| Formula | Symmetry | Case | Theory | Remark | Result |
|---|---|---|---|---|---|
| MgMn2SnO6 | R3 | S substituting for O (site 1 of 2), 1 in 24 | PBEsol | - | net spin magnetic moment per cell 32 μB; largest local spin magnetic moment μ_spin 3.697 μB |
| Ga3Bi | P4mm | In substituting for Bi, 1 in 8 | HISS | - | N(E) within ~0.4 eV of E_F 0.343 states/eV per atom |
| Fe3S(100) surface | I-4 | film 8.9 angstroms in thickness | GAM | - | N(E) within ~0.2 eV of E_F 0.854 states/eV per atom; DOS spin polarization near E_F -50.09 %; largest local spin magnetic moment μ_spin 2.834 μB |
| Cd6Zn2S2AsSe5 | Pm | two dopants in close proximity | HSE06 | doubtful: the cells may be in different spin or electronic states, so their differences needn't come from the stated change | computed widest gap in the density of states around E_F 0.416 eV |